First-principles data

Formula & Symmetry & Functional & Density of states within about 0.2 eV of the Fermi level [states/eV per atom] & Spin polarisation near the Fermi level [%] & Largest spin moment on one atom [μB] & lab value \\
\hline
Fe$_3$Ni$_2$ & P$\bar{3}$m1, trigonal & r²SCAN & 0.576 & -51.85 & 3.072 & Fe0.6Ni0.4 (alloy, Fm-3m): ordered moment = 2.44 μB (polycrystal, for Fe, 298 K, disordered, neutron scattering) \\